Calculated properties

- N2 adsorbed on Ru(0001) precovered with 1.3 dmbd per nm², 1.59 nm² cell, dmbd: 2,3-dimethylbutadiene: rev-vdW-DF2 closest N(ads)–Ru(surf) contact 1.94 angstrom, d(N–N) in the adsorbate 1.13 angstrom